{"compound": "Na3NbO4", "space_group": "P63mc", "method": "r²SCAN", "formation energy [eV/atom]": -2.39}
{"compound": "BiFeO₃", "space_group": "Pbam", "method": "r²SCAN+U", "formation energy [eV/atom]": -1.51}
{"compound": "KAgPdCl₆", "space_group": "R3", "method": "r²SCAN+rVV10", "formation energy [eV/atom]": -1.01}
{"compound": "Fe₅V₃O₁₂", "space_group": "C2", "method": "r²SCAN+U", "formation energy [eV/atom]": -1.99}
{"compound": "UO₂(OH)₂·H₂O", "space_group": "Pnc2", "system": "no spin", "method": "r²SCAN+rVV10", "formation energy [eV/atom]": -1.91, "experiment": "UO2(OH)2(H2O) (schoepite): formation enthalpy -1826.1 kJ/mol (298.15 K)"}
{"compound": "alpha-NaAlO₂", "method": "PBEsol", "formation energy [eV/atom]": -2.59, "experiment": "NaAlO2 (Pna21): formation enthalpy -2.9468 eV/atom (298 K)"}
{"compound": "SrCrTeO6", "space_group": "Cc", "method": "r²SCAN+U", "formation energy [eV/atom]": -2.09}
{"compound": "CsRbI2", "space_group": "R-3m", "method": "PBE", "formation energy [eV/atom]": -1.54}
{"compound": "W₄Si₈N₁₆Se₃", "space_group": "Pc", "method": "r²SCAN+rVV10", "formation energy [eV/atom]": -1.04}
{"compound": "CoGa₄", "space_group": "I4/mmm", "method": "r²SCAN", "formation energy [eV/atom]": -0.02}
{"compound": "Li₈MgGe", "space_group": "P4/m", "method": "PBE", "formation energy [eV/atom]": -0.15}
{"compound": "KCo₂S₂", "space_group": "I4/mmm", "method": "r²SCAN", "formation energy [eV/atom]": -0.74}
{"compound": "AcAgO2", "space_group": "R-3m", "method": "r²SCAN", "formation energy [eV/atom]": -2.33}
{"compound": "SrCrSi₂O₆", "space_group": "C2/c", "method": "r²SCAN", "formation energy [eV/atom]": -2.87}
{"compound": "CaCu₂S₂", "space_group": "P3̄m1", "method": "r²SCANh", "formation energy [eV/atom]": -1.16}
{"compound": "YReB2", "space_group": "Pnma", "method": "r²SCAN", "formation energy [eV/atom]": -0.58}
{"compound": "BaSb₂O₆", "space_group": "P3̄1m", "method": "r²SCAN", "formation energy [eV/atom]": -2.08}
{"compound": "CeRu₅Al₄", "space_group": "C2/m", "method": "r²SCAN", "formation energy [eV/atom]": -0.61}
{"compound": "MgXeF₄", "space_group": "P4/mmm", "method": "PBE", "formation energy [eV/atom]": -1.81}
{"compound": "HfNiBe", "space_group": "P-62m", "method": "r²SCAN", "formation energy [eV/atom]": -0.40}
{"compound": "Ta₂Co", "space_group": "Pnma", "method": "PBE", "formation energy [eV/atom]": -0.08}
{"compound": "ScTiRu2", "space_group": "Fm-3m", "method": "r²SCAN", "formation energy [eV/atom]": -0.70}
{"compound": "ScAlF₆", "space_group": "Fm3̄m", "method": "HSE06", "formation energy [eV/atom]": -3.97}
{"compound": "TlCl", "space_group": "Pm-3m", "method": "r²SCANh", "formation energy [eV/atom]": -1.18, "experiment": "formation enthalpy -204.1 kJ/mol (298 K)"}
{"compound": "Pa₂Re", "space_group": "P6/mmm", "method": "PBE", "formation energy [eV/atom]": 0.07}
{"compound": "Li₃CuMo₂O₈", "space_group": "R3̄m", "method": "PBEsol", "formation energy [eV/atom]": -1.93}
{"compound": "Na4NiTaO6", "space_group": "C2", "method": "r²SCAN+U", "formation energy [eV/atom]": -2.13}
{"compound": "CeCo2AsN", "space_group": "Cmcm", "method": "r²SCAN", "formation energy [eV/atom]": -0.80}
{"compound": "PdPb₉", "space_group": "I4/m", "method": "r²SCAN", "formation energy [eV/atom]": -0.06}
{"compound": "Li₂V₃O₇", "space_group": "P1", "method": "r²SCAN+U", "formation energy [eV/atom]": -2.43}
{"compound": "NaPdPtZn3", "space_group": "P-6m2", "method": "r²SCAN", "formation energy [eV/atom]": -0.45}
{"compound": "LiMn2(PO4)2", "space_group": "P1", "method": "r²SCAN+U", "formation energy [eV/atom]": -2.42}